Calculated properties

Calculations on WSSe [P-6m2, hexagonal] (ordered P-6m2 structure with 35% unlike-atom pairs) with rev-vdW-DF2 (remark: doubtful: it includes the strain energy of another functional's geometry) yield a total energy with respect to the P-6m2 configuration with 30% unlike-atom pairs of -1.844 meV/atom.